## isolated neutral H–Nb diatomic system, lowest electronic state found
scalar-relativistic r2SCAN results
highest occupied orbital eigenvalue εH at 0.05 Å: -4.69 eV
highest occupied orbital eigenvalue εH at 0.07 Å: -4.66 eV
highest occupied orbital eigenvalue εH at 0.1 Å: -4.61 eV
highest occupied orbital eigenvalue εH at 0.125 Å: -4.56 eV
highest occupied orbital eigenvalue εH at 0.15 Å: -4.54 eV
highest occupied orbital eigenvalue εH at 0.2 Å: -4.54 eV

## isolated neutral Au–Bi diatomic system, lowest electronic state found
scalar-relativistic r2SCAN results
highest occupied orbital eigenvalue εH at 0.45 Å: -4.42 eV
highest occupied orbital eigenvalue εH at 0.5 Å: -3.63 eV
highest occupied orbital eigenvalue εH at 0.6 Å: -2.95 eV
highest occupied orbital eigenvalue εH at 0.7 Å: -3.74 eV
highest occupied orbital eigenvalue εH at 0.8 Å: -4.48 eV
highest occupied orbital eigenvalue εH at 0.9 Å: -5.68 eV

## isolated neutral Cr–Sb diatomic system, lowest electronic state found
scalar-relativistic r2SCAN results
highest occupied orbital eigenvalue εH at 0.3 Å: -4.29 eV
highest occupied orbital eigenvalue εH at 0.35 Å: -4.81 eV
highest occupied orbital eigenvalue εH at 0.4 Å: -4.73 eV
highest occupied orbital eigenvalue εH at 0.45 Å: -4.80 eV
highest occupied orbital eigenvalue εH at 0.5 Å: -5.27 eV
highest occupied orbital eigenvalue εH at 0.6 Å: -4.42 eV

## an isolated pair of neutral Rb and Ru atoms, lowest electronic state found
scalar-relativistic r2SCAN results
highest occupied orbital eigenvalue εH at 0.7 Å: -3.50 eV
highest occupied orbital eigenvalue εH at 0.8 Å: -4.17 eV
highest occupied orbital eigenvalue εH at 0.9 Å: -5.07 eV
highest occupied orbital eigenvalue εH at 1 Å: -5.67 eV
highest occupied orbital eigenvalue εH at 1.1 Å: -5.37 eV
highest occupied orbital eigenvalue εH at 1.2 Å: -5.03 eV

## isolated neutral N–Rh diatomic system, lowest electronic state found
scalar-relativistic r2SCAN results
highest occupied orbital eigenvalue εH at 0.15 Å: -6.04 eV
highest occupied orbital eigenvalue εH at 0.2 Å: -3.89 eV
highest occupied orbital eigenvalue εH at 0.25 Å: -3.96 eV
highest occupied orbital eigenvalue εH at 0.3 Å: -4.16 eV
highest occupied orbital eigenvalue εH at 0.35 Å: -4.21 eV
highest occupied orbital eigenvalue εH at 0.4 Å: -4.24 eV

## an isolated pair of neutral He and O atoms, lowest electronic state found
scalar-relativistic r2SCAN results
highest occupied orbital eigenvalue εH at 1.2 Å: -8.27 eV
highest occupied orbital eigenvalue εH at 1.3 Å: -7.65 eV
highest occupied orbital eigenvalue εH at 1.4 Å: -7.65 eV
highest occupied orbital eigenvalue εH at 1.5 Å: -7.68 eV
highest occupied orbital eigenvalue εH at 1.6 Å: -7.72 eV
highest occupied orbital eigenvalue εH at 1.8 Å: -7.79 eV

## isolated neutral As–Cs diatomic system, lowest electronic state found
scalar-relativistic r2SCAN results
highest occupied orbital eigenvalue εH at 0.3 Å: -3.17 eV
highest occupied orbital eigenvalue εH at 0.35 Å: -2.41 eV
highest occupied orbital eigenvalue εH at 0.4 Å: -2.61 eV
highest occupied orbital eigenvalue εH at 0.45 Å: -3.64 eV
highest occupied orbital eigenvalue εH at 0.5 Å: -2.85 eV
highest occupied orbital eigenvalue εH at 0.6 Å: -3.93 eV

## isolated neutral Si–Co diatomic system, lowest electronic state found
scalar-relativistic r2SCAN results
highest occupied orbital eigenvalue εH at 0.2 Å: -4.03 eV
highest occupied orbital eigenvalue εH at 0.25 Å: -2.93 eV
highest occupied orbital eigenvalue εH at 0.3 Å: -2.61 eV
highest occupied orbital eigenvalue εH at 0.35 Å: -2.37 eV
highest occupied orbital eigenvalue εH at 0.4 Å: -2.42 eV
highest occupied orbital eigenvalue εH at 0.45 Å: -3.85 eV

## an isolated pair of neutral Pd and Ba atoms, lowest electronic state found
scalar-relativistic r2SCAN results
highest occupied orbital eigenvalue εH at 0.35 Å: -5.34 eV
highest occupied orbital eigenvalue εH at 0.4 Å: -5.03 eV
highest occupied orbital eigenvalue εH at 0.45 Å: -4.22 eV
highest occupied orbital eigenvalue εH at 0.5 Å: -4.05 eV
highest occupied orbital eigenvalue εH at 0.6 Å: -4.91 eV
highest occupied orbital eigenvalue εH at 0.7 Å: -3.34 eV

## isolated neutral Li–Ir diatomic system, lowest electronic state found
scalar-relativistic r2SCAN results
highest occupied orbital eigenvalue εH at 1.5 Å: -5.23 eV
highest occupied orbital eigenvalue εH at 1.6 Å: -5.14 eV
highest occupied orbital eigenvalue εH at 1.8 Å: -4.61 eV
highest occupied orbital eigenvalue εH at 2 Å: -4.20 eV

## an isolated pair of neutral Al and Xe atoms, lowest electronic state found
scalar-relativistic r2SCAN results
highest occupied orbital eigenvalue εH at 0.6 Å: -2.48 eV
highest occupied orbital eigenvalue εH at 0.7 Å: -3.03 eV
highest occupied orbital eigenvalue εH at 0.8 Å: -3.07 eV
highest occupied orbital eigenvalue εH at 0.9 Å: -2.98 eV
highest occupied orbital eigenvalue εH at 1 Å: -2.84 eV
highest occupied orbital eigenvalue εH at 1.1 Å: -2.71 eV

## isolated neutral Ni–Hg diatomic system, lowest electronic state found
scalar-relativistic r2SCAN results
highest occupied orbital eigenvalue εH at 0.35 Å: -2.68 eV
highest occupied orbital eigenvalue εH at 0.4 Å: -2.87 eV
highest occupied orbital eigenvalue εH at 0.45 Å: -3.29 eV
highest occupied orbital eigenvalue εH at 0.5 Å: -4.82 eV
highest occupied orbital eigenvalue εH at 0.6 Å: -5.36 eV
highest occupied orbital eigenvalue εH at 0.7 Å: -5.01 eV

## isolated neutral Sb–I diatomic system, lowest electronic state found
scalar-relativistic r2SCAN results
highest occupied orbital eigenvalue εH at 0.35 Å: -1.95 eV
highest occupied orbital eigenvalue εH at 0.4 Å: -2.03 eV
highest occupied orbital eigenvalue εH at 0.45 Å: -5.09 eV
highest occupied orbital eigenvalue εH at 0.5 Å: -6.16 eV
highest occupied orbital eigenvalue εH at 0.6 Å: -4.88 eV
highest occupied orbital eigenvalue εH at 0.7 Å: -4.42 eV

## isolated neutral Ar–Hf diatomic system, lowest electronic state found
scalar-relativistic r2SCAN results
highest occupied orbital eigenvalue εH at 3.5 Å: -3.67 eV

## isolated neutral Li–Au diatomic system, lowest electronic state found
scalar-relativistic r2SCAN results
highest occupied orbital eigenvalue εH at 0.9 Å: -3.77 eV
highest occupied orbital eigenvalue εH at 1 Å: -3.80 eV
highest occupied orbital eigenvalue εH at 1.1 Å: -4.14 eV
highest occupied orbital eigenvalue εH at 1.2 Å: -4.61 eV
highest occupied orbital eigenvalue εH at 1.3 Å: -5.03 eV
highest occupied orbital eigenvalue εH at 1.4 Å: -5.32 eV

## an isolated pair of neutral Na and Sb atoms, lowest electronic state found
scalar-relativistic r2SCAN results
highest occupied orbital eigenvalue εH at 0.2 Å: -1.43 eV
highest occupied orbital eigenvalue εH at 0.25 Å: -1.78 eV
highest occupied orbital eigenvalue εH at 0.3 Å: -3.36 eV
highest occupied orbital eigenvalue εH at 0.35 Å: -5.88 eV
highest occupied orbital eigenvalue εH at 0.4 Å: -5.97 eV
highest occupied orbital eigenvalue εH at 0.45 Å: -5.46 eV

## isolated neutral Be–La diatomic system, lowest electronic state found
scalar-relativistic r2SCAN results
highest occupied orbital eigenvalue εH at 0.4 Å: -1.37 eV
highest occupied orbital eigenvalue εH at 0.45 Å: -2.96 eV
highest occupied orbital eigenvalue εH at 0.5 Å: -2.91 eV
highest occupied orbital eigenvalue εH at 0.6 Å: -2.69 eV
highest occupied orbital eigenvalue εH at 0.7 Å: -2.93 eV
highest occupied orbital eigenvalue εH at 0.8 Å: -3.38 eV

## an isolated pair of neutral P and Y atoms, lowest electronic state found
scalar-relativistic r2SCAN results
highest occupied orbital eigenvalue εH at 0.2 Å: -5.69 eV
highest occupied orbital eigenvalue εH at 0.25 Å: -6.93 eV
highest occupied orbital eigenvalue εH at 0.3 Å: -5.97 eV
highest occupied orbital eigenvalue εH at 0.35 Å: -5.00 eV
highest occupied orbital eigenvalue εH at 0.4 Å: -4.30 eV
highest occupied orbital eigenvalue εH at 0.45 Å: -3.63 eV

## isolated neutral Be–Ca diatomic system, lowest electronic state found
scalar-relativistic r2SCAN results
highest occupied orbital eigenvalue εH at 0.3 Å: -3.44 eV
highest occupied orbital eigenvalue εH at 0.35 Å: -2.33 eV
highest occupied orbital eigenvalue εH at 0.4 Å: -2.40 eV
highest occupied orbital eigenvalue εH at 0.45 Å: -3.57 eV
highest occupied orbital eigenvalue εH at 0.5 Å: -3.47 eV
highest occupied orbital eigenvalue εH at 0.6 Å: -4.09 eV

## isolated neutral Ni–Lu diatomic system, lowest electronic state found
scalar-relativistic r2SCAN results
highest occupied orbital eigenvalue εH at 0.3 Å: -5.14 eV
highest occupied orbital eigenvalue εH at 0.35 Å: -6.12 eV
highest occupied orbital eigenvalue εH at 0.4 Å: -5.43 eV
highest occupied orbital eigenvalue εH at 0.45 Å: -5.75 eV
highest occupied orbital eigenvalue εH at 0.5 Å: -4.89 eV
highest occupied orbital eigenvalue εH at 0.6 Å: -3.92 eV

## an isolated pair of neutral Fe and Ga atoms, lowest electronic state found
scalar-relativistic r2SCAN results
highest occupied orbital eigenvalue εH at 0.6 Å: -5.93 eV
highest occupied orbital eigenvalue εH at 0.7 Å: -5.79 eV
highest occupied orbital eigenvalue εH at 0.8 Å: -4.94 eV
highest occupied orbital eigenvalue εH at 0.9 Å: -4.40 eV
highest occupied orbital eigenvalue εH at 1 Å: -4.16 eV
highest occupied orbital eigenvalue εH at 1.1 Å: -4.06 eV

## isolated neutral Si–In diatomic system, lowest electronic state found
scalar-relativistic r2SCAN results
highest occupied orbital eigenvalue εH at 1.2 Å: -5.85 eV
highest occupied orbital eigenvalue εH at 1.3 Å: -5.68 eV
highest occupied orbital eigenvalue εH at 1.4 Å: -5.53 eV
highest occupied orbital eigenvalue εH at 1.5 Å: -5.37 eV
highest occupied orbital eigenvalue εH at 1.6 Å: -5.21 eV
highest occupied orbital eigenvalue εH at 1.8 Å: -4.89 eV

## isolated neutral Ca–Ag diatomic system, lowest electronic state found
scalar-relativistic r2SCAN results
highest occupied orbital eigenvalue εH at 0.6 Å: -2.33 eV
highest occupied orbital eigenvalue εH at 0.7 Å: -2.70 eV
highest occupied orbital eigenvalue εH at 0.8 Å: -2.71 eV
highest occupied orbital eigenvalue εH at 0.9 Å: -2.81 eV
highest occupied orbital eigenvalue εH at 1 Å: -2.89 eV
highest occupied orbital eigenvalue εH at 1.1 Å: -2.91 eV

## isolated neutral Ti–Rb diatomic system, lowest electronic state found
scalar-relativistic r2SCAN results
highest occupied orbital eigenvalue εH at 0.6 Å: -3.40 eV
highest occupied orbital eigenvalue εH at 0.7 Å: -4.07 eV
highest occupied orbital eigenvalue εH at 0.8 Å: -4.08 eV
highest occupied orbital eigenvalue εH at 0.9 Å: -4.59 eV
highest occupied orbital eigenvalue εH at 1 Å: -4.21 eV
highest occupied orbital eigenvalue εH at 1.1 Å: -4.39 eV